rhombohedral H2NbBiO6 in R-3
functional: MACE-MPA-0 (machine-learned potential)
remark: without LO-TO splitting
ω_max(Γ): 1170 cm-1

orthorhombic Cr2MoO9 in Cmmm
functional: MACE-MPA-0 (machine-learned potential)
remark: without LO-TO splitting
ω_max(Γ): 689 cm-1

hexagonal ZrCo6Si6 in P6/mmm
functional: MACE-MPA-0 (machine-learned potential)
remark: without LO-TO splitting
ω_max(Γ): 418 cm-1

monoclinic In2Hf2O7 in C2/m
functional: MACE-MPA-0 (machine-learned potential)
remark: without LO-TO splitting
ω_max(Γ): 824 cm-1

Ga7P6As in Cm
functional: DFT (PBEsol)
remark: without LO-TO splitting
ω_max(Γ): 378 cm-1

tetragonal PtCu in P4/mmm, pressurized to 12 GPa
functional: DFT (PBEsol)
remark: without LO-TO splitting
ω_max(Γ): 268 cm-1

tetragonal ScInN2 in P4/mmm
functional: r2SCAN meta-GGA
remark: without LO-TO splitting
ω_max(Γ): 528 cm-1

tetragonal GaAlSb2 in P-4m2, uniaxial [110] strain of +1%
functional: DFT-LDA
remark: without LO-TO splitting
ω_max(Γ): 332 cm-1

NbSe2 (niobium diselenide), 2D sheet
functional: DFT (PBEsol)
remark: without LO-TO splitting
ω_max(Γ): 290 cm-1

cubic NbWCo4 in F-43m
functional: PET-OMat-S (machine-learned potential)
remark: without LO-TO splitting
ω_max(Γ): 374 cm-1

CaI2 in Pnnm, +1.6% uniaxial strain along [010], other dimensions held
functional: DFT (PBEsol)
remark: without LO-TO splitting
ω_max(Γ): 191 cm-1

monoclinic Y2ScInN4 in P2/m
functional: MACE-MPA-0+D3(BJ) (machine-learned potential)
remark: without LO-TO splitting
ω_max(Γ): 573 cm-1

GeAsSe, sheet, +3% biaxial strain in its plane
functional: DFT (PBEsol)
remark: without LO-TO splitting
ω_max(Γ): 312 cm-1

chalcopyrite BeGeP2, uniaxial [001] strain of +3%
functional: PET-OMat-S (machine-learned potential)
remark: without LO-TO splitting
ω_max(Γ): 584 cm-1

CdSiCl6, 2D sheet
functional: DFT (PBE)
remark: without LO-TO splitting
ω_max(Γ): 440 cm-1

tetragonal Ge3Si in P-4m2, [100], [001] shear strain component = +3%
functional: PET-OMat-S (machine-learned potential)
remark: without LO-TO splitting
ω_max(Γ): 386 cm-1